Simulation summary

Q: What does DFT (PBEsol) give for the Al₃CuCoRu (010) surface [Amm2] (6.2 Å slab)?
A: The net moment is 0.02 μB/atom.

Task: estimate the DFT (PBEsol) result for the (100) surface of Ga2AlNAs2 [Imm2] (7.4 Å film) (remark: doubtful: the k-points may have missed a band edge, or a crossing of bands).
Answer: ionization energy 4.73 eV

Q: What does DFT (PBEsol) give for NiCe₂Si₃ [P-6m2]?
A: The energy of formation is -0.75 eV/atom.

Q: What does DFT (PBE) give for the neutral point defect Cu_In in 3R-InCuO₂ (28-atom supercell at -2% (0001) epitaxial strain)?
A: The net spin moment of the cell is 2 μB and the largest spin moment on one atom is 0.707 μB.